DFT-PBEsol predicts that α-PbO2-type TiO2 with 2 In substituted for Ti and 1 O vacancy per 12 formula units (lowest in energy of the arrangements tried, cell shape and volume relaxed) (remark: the same calculation in r2SCAN+rVV10 missed its lab check; the rutile cell can't hold a distortion that may lower it; these methods wrongly put other TiO2 phases below rutile; the α-PbO2-type cell's phonons weren't tested) has an energy relative to rutile of -23.3 meV per formula unit. DFT-PBEsol predicts that brookite TiO2 with 4 Ga for Ti and 2 O vacancies in 8 formula units (lowest in energy of the arrangements tried, cell shape and volume relaxed) (remark: the same calculation in r2SCAN+rVV10 missed its lab check; the rutile cell is probably only metastable; these methods wrongly put other TiO2 phases below rutile; the brookite cell's phonons weren't tested) has an energy relative to rutile of -133.3 meV per formula unit.